DFT results

According to MS2, ScInN2 (P4/mmm) has an electron effective mass m* of 0.11 m₀.